Simulation summary

formula  symmetry  case  functional  result  observed
hexagonal intermetallic Mg5Pd  P-62m  -  r2SCAN meta-GGA  density 3.26 g/cm^3; energy relative to the most stable decomposition products 61 meV/atom; cohesive energy per atom 2.34 eV/atom; electronic DOS g(EF) 0.36 per eV per atom  -
orthorhombic lanthanum gold telluride (La4AuTe3)  Cmmm  -  r2SCAN meta-GGA  density 7.04 g/cm^3; energy relative to the most stable decomposition products 15 meV/atom; cohesive energy per atom 4.83 eV/atom; electronic DOS g(EF) 0.70 per eV per atom  -
trigonal intermetallic Co5Al6  P-3m1  -  r2SCAN meta-GGA  density 5.61 g/cm^3; energy relative to the most stable decomposition products 65 meV/atom; cohesive energy per atom 4.55 eV/atom; electronic DOS g(EF) 0.45 per eV per atom  -
rhombohedral gadolinium lutetium iodide (GdLuI6)  R3  -  r2SCAN+rVV10  density 5.44 g/cm^3; energy relative to the most stable decomposition products 1 meV/atom; cohesive energy per atom 3.77 eV/atom  -
hexagonal hafnium germanide (Hf5Ge3)  P63/mcm  -  r2SCAN+rVV10  density 12.27 g/cm^3; energy relative to the most stable decomposition products 8 meV/atom; cohesive energy per atom 6.47 eV/atom; electronic DOS g(EF) 0.36 per eV per atom  -
monoclinic calcium dysprosium telluride (CaDy2Te4)  P2/m  -  r2SCAN+rVV10  density 6.11 g/cm^3; energy relative to the most stable decomposition products 14 meV/atom  CaDy2Te4 (rhombohedral): density = 6.08 g/cm³
barite-type BeBaF4  -  -  r2SCAN meta-GGA  density 4.49 g/cm^3; energy relative to the most stable decomposition products -98 meV/atom; cohesive energy per atom 5.50 eV/atom  -
GeVO4  I41md  -  r2SCAN+U  density 5.43 g/cm^3; energy relative to the most stable decomposition products -3 meV/atom  -
ZnHfO3  R3c  -  r2SCAN meta-GGA  density 8.40 g/cm^3; cohesive energy per atom 6.14 eV/atom  -
orthorhombic chromium ruthenium phosphide (CrRuP)  Pnma  -  r2SCAN meta-GGA  density 7.63 g/cm^3; energy relative to the most stable decomposition products -143 meV/atom; cohesive energy per atom 5.02 eV/atom  -
monoclinic bismuth indium sulfide (BiInS)  C2/m  -  r2SCAN+rVV10  density 6.59 g/cm^3; energy relative to the most stable decomposition products 50 meV/atom; cohesive energy per atom 3.18 eV/atom  -
FeRh3O8  Immm  -  r2SCAN meta-GGA  density 6.83 g/cm^3; energy relative to the most stable decomposition products 24 meV/atom; cohesive energy per atom 4.69 eV/atom; electronic DOS g(EF) 0.36 per eV per atom  -
InSe2  C2/m  -  r2SCAN+rVV10  density 5.78 g/cm^3; energy relative to the most stable decomposition products 49 meV/atom; cohesive energy per atom 3.20 eV/atom  -
trigonal rubidium gold selenide (RbAu3Se2)  P-3m1  -  r2SCAN+rVV10  density 8.30 g/cm^3; energy relative to the most stable decomposition products 24 meV/atom; cohesive energy per atom 3.38 eV/atom  -
CuMn2O4  I41/amd  -  r2SCAN meta-GGA  density 5.50 g/cm^3; energy relative to the most stable decomposition products 28 meV/atom; cohesive energy per atom 4.81 eV/atom; electronic DOS g(EF) 0.47 per eV per atom  CuMn2O4 (Fd-3m): density = 5270 kg/m³, or 5.27 g/cm³
monoclinic palladium gold scandium sulfide (PdAu8Sc7S16)  C2/m  -  r2SCANh  density 5.80 g/cm^3; energy relative to the most stable decomposition products 47 meV/atom  -
MgAsS3  C2/m  -  r2SCAN+rVV10  density 2.98 g/cm^3; energy relative to the most stable decomposition products 66 meV/atom; cohesive energy per atom 3.52 eV/atom  -
Ca4Se3  R-3m  -  optB86b-vdW  density 3.33 g/cm^3; energy relative to the most stable decomposition products 49 meV/atom; electronic DOS g(EF) 0.17 per eV per atom  -
orthorhombic intermetallic Ti3Bi  Cmcm  treated as non-magnetic  r2SCAN meta-GGA  density 7.91 g/cm^3; cohesive energy per atom 4.23 eV/atom; electronic DOS g(EF) 1.134 per eV per atom  -
ZrGeO4  I41/a  -  r2SCAN meta-GGA  density 6.00 g/cm^3; energy relative to the most stable decomposition products -12 meV/atom; cohesive energy per atom 6.26 eV/atom  -
Na2HgSiTe4  C2  no spin  r2SCAN+rVV10  density 5.08 g/cm^3; cohesive energy per atom 2.72 eV/atom  -
cubic molybdenum silver silicide (Mo24AgSi7)  Im-3  -  r2SCAN meta-GGA  density 9.20 g/cm^3; energy relative to the most stable decomposition products 43 meV/atom; cohesive energy per atom 5.58 eV/atom; electronic DOS g(EF) 0.47 per eV per atom  -
trigonal hafnium nitride (Hf16N)  P-3m1  treated as non-magnetic  r2SCAN meta-GGA  density 13.20 g/cm^3; cohesive energy per atom 6.52 eV/atom; electronic DOS g(EF) 0.555 per eV per atom  -
tetragonal strontium manganese oxide (Sr2MnO4)  I4/mmm  -  r2SCAN meta-GGA  density 5.47 g/cm^3; energy relative to the most stable decomposition products -5 meV/atom; cohesive energy per atom 5.37 eV/atom  -